Simulation summary

Within r2SCAN+rVV10, MgAg₂GeO₄ (I4̄) is found to have a band strength A of the most intense infrared absorption of 1149 km/mol per formula unit, a volume-normalised total infrared band strength of 35.69 km/mol per Å³, a strength of the most intense infrared absorption line normalised to the summed strength of all lines of 30 % and a highest Γ-point phonon frequency without LO–TO splitting of 776 cm⁻¹. TmCoO3 (Pnma) was studied in r2SCAN+U, where its band strength A of the most intense infrared absorption equals 569 km/mol per formula unit, its volume-normalised total infrared band strength equals 70.01 km/mol per Å³, its strength of the most intense infrared absorption line normalised to the summed strength of all lines equals 16 % and its highest Γ-point phonon frequency without LO–TO splitting equals 686 cm⁻¹. Within r²SCAN, AlCd₂CuS₄ (Cm) is found to have a band strength A of the most intense infrared absorption of 460 km/mol per formula unit, a volume-normalised total infrared band strength of 12.68 km/mol per Å³, a strength of the most intense infrared absorption line normalised to the summed strength of all lines of 20 % and a highest Γ-point phonon frequency without LO–TO splitting of 446 cm⁻¹. Within r2SCAN+U, Mn₂CaO₄ (Pbcm) is found to have a band strength A of the most intense infrared absorption of 1242 km/mol per formula unit, a volume-normalised total infrared band strength of 74.85 km/mol per Å³, a strength of the most intense infrared absorption line normalised to the summed strength of all lines of 22 % and a highest Γ-point phonon frequency without LO–TO splitting of 717 cm⁻¹. Cu₆DyNaO₈ (Pm3̄) was studied in r2SCAN+U, where its band strength A of the most intense infrared absorption equals 3708 km/mol per formula unit, its volume-normalised total infrared band strength equals 42.54 km/mol per Å³, its strength of the most intense infrared absorption line normalised to the summed strength of all lines equals 51 % and its highest Γ-point phonon frequency without LO–TO splitting equals 577 cm⁻¹. Within r2SCAN+rVV10, ScBi₃O₆ (R3̄) is found to have a band strength A of the most intense infrared absorption of 2196 km/mol per formula unit, a volume-normalised total infrared band strength of 71.82 km/mol per Å³, a strength of the most intense infrared absorption line normalised to the summed strength of all lines of 19 % and a highest Γ-point phonon frequency without LO–TO splitting of 633 cm⁻¹. Within r2SCAN+rVV10, MnMg₄Te₄Se (I4̄) is found to have a band strength A of the most intense infrared absorption of 740 km/mol per formula unit, a volume-normalised total infrared band strength of 7.82 km/mol per Å³, a strength of the most intense infrared absorption line normalised to the summed strength of all lines of 30 % and a highest Γ-point phonon frequency without LO–TO splitting of 286 cm⁻¹. Mn₃Ni₂O₈ (Pmn2₁) was studied in r2SCAN+U, where its band strength A of the most intense infrared absorption equals 1480 km/mol per formula unit, its volume-normalised total infrared band strength equals 79.80 km/mol per Å³, its strength of the most intense infrared absorption line normalised to the summed strength of all lines equals 14 % and its highest Γ-point phonon frequency without LO–TO splitting equals 741 cm⁻¹. Within r2SCAN+U+rVV10, Ca₂CuP₂O₈ (P1̄) is found to have a band strength A of the most intense infrared absorption of 1770 km/mol per formula unit, a volume-normalised total infrared band strength of 46.74 km/mol per Å³, a strength of the most intense infrared absorption line normalised to the summed strength of all lines of 23 % and a highest Γ-point phonon frequency without LO–TO splitting of 1082 cm⁻¹. Within r2SCAN+U, melilite-type MnBa₂Si₂O₇ is found to have a band strength A of the most intense infrared absorption of 1551 km/mol per formula unit, a volume-normalised total infrared band strength of 38.87 km/mol per Å³, a strength of the most intense infrared absorption line normalised to the summed strength of all lines of 21 % and a highest Γ-point phonon frequency without LO–TO splitting of 989 cm⁻¹. Within r²SCAN, MnTb₂Se₄ (Fd3̄m) is found to have a band strength A of the most intense infrared absorption of 1005 km/mol per formula unit, a volume-normalised total infrared band strength of 9.50 km/mol per Å³, a strength of the most intense infrared absorption line normalised to the summed strength of all lines of 54 % and a highest Γ-point phonon frequency without LO–TO splitting of 201 cm⁻¹. ZnGaPS (R3m) was studied in r²SCAN, where its band strength A of the most intense infrared absorption equals 426 km/mol per formula unit, its volume-normalised total infrared band strength equals 15.51 km/mol per Å³, its strength of the most intense infrared absorption line normalised to the summed strength of all lines equals 34 % and its highest Γ-point phonon frequency without LO–TO splitting equals 375 cm⁻¹. Within r²SCAN, AlGaCu₂Se₂S₂ (C2) is found to have a band strength A of the most intense infrared absorption of 438 km/mol per formula unit, a volume-normalised total infrared band strength of 12.41 km/mol per Å³, a strength of the most intense infrared absorption line normalised to the summed strength of all lines of 22 % and a highest Γ-point phonon frequency without LO–TO splitting of 417 cm⁻¹.